Crystal  System  Theory  Remark  Result
α-cristobalite SiO2(101) surface with 4.9 single silanols/nm²  etch step (*O)3GeF + HF(g) + H2O(g) → (*O)2GeF2 + *OH + H2O(g) (HF breaking the Ge-O back bond, with H2O as the proton's relay; Ge in place of the reacting Si atom), 1.63 nm² cell  r²SCAN+rVV10  this method missed its lab check on barriers; a barrierless path may exist; a higher saddle may lie on the way; a lower path may exist; the saddle covers only a later part of the step  E_act (adsorbed reactants → TS) 0.91 eV; transition-state energy minus the sum of the isolated reactant energies -0.51 eV
Cl-covered Si(110)  reaction AsH3(g) + Cl* → AsH2* + HCl(g) (exchange with a surface group; the two bonds swap partners) at a surface Si atom, 1.25 nm² cell  HSE06-D3(BJ)//r²SCAN+rVV10 with a ωB97M-V cluster correction  not checked against measurements; includes the strain of a crowded layer  E_act (adsorbed reactants → TS) 3.32 eV; energy of the activated complex with the isolated reactants taken as zero 3.14 eV
OH- and NH-terminated β-Si3N4(0001) (6.0 OH/nm², 6.0 NH/nm²)  reaction N-H* + HfCl4 → N-HfCl3* + HCl, 1.50 nm² cell  r²SCAN+rVV10  this method missed its lab check on barriers; a higher saddle may lie on the way; a lower path may exist; includes a surface proton's move; other bonds change too; the slab has a lower form  surface reaction barrier starting from the adsorbed state 2.62 eV
Cl-covered Si0.5Ge0.5(100)-(2×1) in which both atoms of every dimer carry one Cl each  reaction SiH2Cl2 → SiH2Cl* + Cl* (opening one of the surface's Si-Ge bonds), 1.22 nm² cell  r²SCAN+rVV10  this method missed its lab check on barriers; a lower path may exist; one random arrangement of the alloy  surface reaction barrier starting from the adsorbed state 2.40 eV; transition-state level, with the zero of energy at the separated reactants 2.15 eV